Calculated properties

the dissociation of adsorbed CHNH into adsorbed CNH and H on Ru(0001) was studied in rev-vdW-DF2, where its d(C–H) at the transition state for the bond being cleaved equals 1.48 Å, its magnitude of the imaginary frequency at the transition state in the rigid-slab approximation equals 713 1/cm, its net Bader charge of the adsorbate at the transition state equals -0.57 e and its ZPE correction to the forward barrier equals -0.17 eV.